Computed values

Q: What does LDA give for Zr₅CN₄ (space group #187)?
A: The density of states within about 0.2 eV of the Fermi level is 0.647 states/eV per atom.

Task: estimate the r2SCAN result for indium monotelluride-II.
Answer: density of states within about 0.2 eV of the Fermi level 0.480 states/eV per atom and mean Fermi velocity 9.473 10⁵ m/s

Q: What does HSE06 give for the titanium gold nickel boride Ti₂Au₄Ni₂B (space group #139)?
A: The density of states within about 0.2 eV of the Fermi level is 0.450 states/eV per atom, the spin polarisation near the Fermi level is 5.40 % and the largest spin moment on one atom is 1.410 μB.

Task: estimate the r2SCAN result for the zirconium titanium hafnium nitride ZrTiHfN₃ (space group #44).
Answer: density of states within about 0.2 eV of the Fermi level 0.386 states/eV per atom, Drude plasma energy (mean over directions) 7.281 eV and resistivity times mean free path, ρλ (mean over directions) 7.467 10⁻¹⁶ Ω m²